Calculations on a (100)-oriented surface of Ti5MoCu2 [I4/mmm, no. 139] (4.4 Å thick film) with r²SCAN yield a γ_surf of 1.99 J m-2.